Computed values

AuSnAs (space group P3m1, #156), Pb substitutional on Sn, substitution level 1/9; r2SCAN; a-axis length 3.959 Å; c lattice constant 4.846 Å; average bond length at the dopant site (6 nearest neighbors) 2.912 Å; volume change per atom 0.965 %
Fr₂ZnSe₂ (space group Ibam, #72); MS1; calculated largest eigenvalue gap in the neighborhood of the Fermi level 2.300 eV; calculated HOMO-LUMO gap 2.300 eV
CaYPt₄Sn₂ (space group P-6m2, #187); PET-MAD-S 1.6 (machine-learned potential); single-crystal elastic constant C44 47.38 GPa; VRH Poisson's ratio 0.306; polycrystalline longitudinal sound velocity 3.768 km/s; shear sound speed (polycrystalline) 1.990 km/s; Θ_D (elastic) 242.2 K
K₂ZrF₆ (010) (space group C2/c, #15), 11.4 Å thin film; r2SCAN; calculated band gap 6.4 eV
La₂Pd₄GaAs₃ (space group C222, #21), In substitutional on Pd (site 3 of 3), substitution level 1/12; PBEsol; electronic density of states near the Fermi level (within about 0.4 eV) 0.428 states/eV per atom
Hf2CuGe (space group P21/m), (001) surface, 14.0 Å film; r2SCAN; E_vac − E_F 3.4 eV
Cr₃Si₄ (110) (space group I4/mmm, #139), 6.4 Å thin film; mBEEF (remark: doubtful: it includes the strain energy of another functional's geometry); γ_surf 1.9 J/m^2
MgAg₄Al₂ (0001) (space group R-3m, #166), 20.8 Å thin film; PBEsol; γ_surf 0.8 J/m^2
HgZnO₂ (11-20) (space group R-3m, #166), 4.8 Å thin film; SevenNet-0+D3(BJ) (machine-learned potential); γ_surf 0.6 J/m^2
ZrSn₂S₆ (space group P-31m, #162), two-dimensional crystal, layer count 2; mTASK (remark: doubtful); direction-averaged hole mass m_h (harmonic mean) 0.695 m_e
Li₂MgI₄ (space group Cmmm, #65), neutral vacancy on the Li sublattice, supercell size: 42 atoms, reference: pure elements; HSE06 (remark: doubtful: it includes the strain energy of another functional's geometry); E_f 3.8 eV
La₅Cu₄Zn (space group P4/mmm, #123); PBEsol; formation energy from the elements -0.1 eV atom⁻¹